First-principles data

PBEsol+D3 predicts that a neutral Cd_{P} center in Cd₂RbCsP₂ [P3̄m1, trigonal] (24-atom supercell) (remark: doubtful) has a total magnetic moment per cell of 0.000 μ_B and a maximum atom-resolved spin moment of 0.000 μ_B. TM predicts that a neutral Co-on-Cr antisite in CrCo2Zn2 [I4/mmm] (25-atom cell, from the pure elements) (remark: doubtful: it includes the strain energy of another functional's geometry) has an energy of formation of 0.16 eV. r²SCAN+D3(BJ)-ATM gives a Sb_{S} center in TiCu₂Ag₂S₄ [I4̄2m, tetragonal] (1 of 16 replaced) (remark: doubtful) a total magnetic moment per cell of 0.333 μ_B and a maximum atom-resolved spin moment of 0.056 μ_B. DFT-PBEsol predicts that CoFe₂ (110) [I4/mmm, tetragonal] (9.9 Å thick layer) has a workfunction of 4.95 eV. PET-OMAD-S (machine-learned potential) predicts that the (010) surface of Au6AgIn3 [P21/m] (4.6 Å film) has a specific surface energy of 0.81 J/m^2. DFT-HSE06 predicts that bismuth manganese trioxide (100) [Pnma, orthorhombic] (5.6 Å thick layer) (remark: doubtful: it includes the strain energy of another functional's geometry) has a specific surface energy of 0.32 J/m^2. rVV10 gives a neutral V_{As} center in TeAsI [C2/m, monoclinic] (36-atom supercell) (remark: doubtful: the moment doesn't fit the electron count, so bands are partly filled on this k-mesh) a total magnetic moment per cell of 0.745 μ_B and a maximum atom-resolved spin moment of 0.228 μ_B. DFT-r2SCAN predicts that Zn₆TeSe₅ [C2, monoclinic] has a density of 5.895 g/cc, a mean nearest-neighbour distance of 2.508 angstrom, a unit cell dimension a of 7.989 angstrom, a b of 18.38 angstrom, a unit cell dimension c of 4.040 angstrom and a β (conventional cell) of 119.7 °.